DFT results

Task: estimate the transition-state theory on r2SCAN+rVV10 result for the reaction O-H* + AlMe3 → O-AlMe2* + CH4 (first ligand exchange) on Si(111), with one OH on each top Si atom (simulation cell of area 1.15 nm²) (remark: this method missed its lab check on barriers).
Answer: log10 of the reaction rate per free site (s⁻¹) from the gas phase at 1 Torr and 400 °C 4.5, base-10 logarithm of the forward reaction rate constant (s⁻¹) from the adsorbed complex at 100 °C 7.6, base-10 logarithm of the forward reaction rate constant (s⁻¹) from the adsorbed complex at 200 °C 8.7, base-10 logarithm of the forward reaction rate constant (s⁻¹) from the adsorbed complex at 300 °C 9.4 and base-10 logarithm of the forward reaction rate constant (s⁻¹) from the adsorbed complex at 400 °C 9.9

Task: estimate the transition-state theory on rev-vdW-DF2//r2SCAN+rVV10 result for the reaction SiF4(g) → SiF3* + F* (dissociative adsorption; the two halves go to the two atoms of one dimer) at whichever two nearby dimer atoms give the lowest path (bare Ge and bare Ge) on clean Ge(001) 2×1 (surface supercell of 2.56 nm²) (remark: r2SCAN+rVV10 missed its lab check on barriers).
Answer: log10 of the reaction rate per free site in s⁻¹ from the gas at 1 Torr and 300 °C -3.3, log10 of the reaction rate per free site in s⁻¹ from the gas at 1 Torr and 400 °C -2.6, log10 of the reaction rate per free site in s⁻¹ from the gas at 1 Torr and 500 °C -2.0, log10 of the surface reaction rate constant in s⁻¹, starting from the adsorbed state, at 300 °C 4.7, log10 of the surface reaction rate constant in s⁻¹, starting from the adsorbed state, at 400 °C 5.6 and log10 of the surface reaction rate constant in s⁻¹, starting from the adsorbed state, at 500 °C 6.3

Task: estimate the transition-state theory on RPBE//r2SCAN+rVV10 result for the reaction O-H* + BF3 → O-BF2* + HF (first ligand exchange) on α-cristobalite SiO₂(101) with a single-silanol surface concentration of 4.9 × 10¹⁴ cm⁻² (simulation cell of area 1.63 nm²) (remark: r2SCAN+rVV10 missed its lab check on barriers).
Answer: log10 of the reaction rate per free site (s⁻¹) from the gas phase at 1 Torr and 100 °C -9.6, log10 of the reaction rate per free site (s⁻¹) from the gas phase at 1 Torr and 200 °C -7.5, log10 of the reaction rate per free site (s⁻¹) from the gas phase at 1 Torr and 300 °C -6.1 and log10 of the reaction rate per free site (s⁻¹) from the gas phase at 1 Torr and 400 °C -5.1

Task: estimate the transition-state theory on r2SCAN+rVV10 result for the etch step (*N)2(*NH)Si(OH) + HCl(g) → (*N)2(*NH)SiCl + H2O(g) (HCl replacing OH) on β-Si3N4(0001) with 6.0 NH2 and 6.0 NH per nm² (1.50 nm² cell) (remark: this method missed its lab check on barriers; a higher saddle may lie on the way).
Answer: log10 of the reaction rate per free site in s⁻¹ from the gas phase at 1 Torr and 250 °C -12.1 and log10 of the reaction rate per free site in s⁻¹ from the gas phase at 1 Torr and 600 °C -6.1

Q: What does transition-state theory on r2SCAN+rVV10 give for the reaction Zn(CH3)2(g) → ZnCH3* + CH3* (dissociative adsorption; ZnCH3 goes to the As atom and CH3 to the In atom) at a threefold atom at the trench's edge and the dimer atom that it bears (bare In and bare As) on clean InAs(001) β2(2×4) (surface supercell of 2.96 nm²) (remark: this method missed its lab check on barriers)?
A: The log10 of the reaction rate per free site in s⁻¹ from the gas at 1 Torr and 400 °C is 4.5, the log10 of the reaction rate per free site in s⁻¹ from the gas at 1 Torr and 550 °C is 4.0, the log10 of the reaction rate per free site in s⁻¹ from the gas at 1 Torr and 700 °C is 3.8, the log10 of the surface reaction rate constant in s⁻¹, starting from the adsorbed state, at 400 °C is 9.5, the log10 of the surface reaction rate constant in s⁻¹, starting from the adsorbed state, at 550 °C is 10.1 and the log10 of the surface reaction rate constant in s⁻¹, starting from the adsorbed state, at 700 °C is 10.5.